{"compound": "reaction IrCp(CO)2* → IrCp(CO)* + CO* on Ir(111) precovered with 7.4 O per nm²", "system": "in-plane cell area 1.61 nm²", "method": "rev-vdW-DF2", "TS Ir···C distance (bond cleavage) [Å]": 2.74, "magnitude of the TS imaginary frequency with the slab atoms held fixed [1/cm]": 6, "net adsorbate charge at the transition state from Bader analysis [e]": 0.30, "zero-point energy contribution to the forward activation barrier [eV]": 0.01}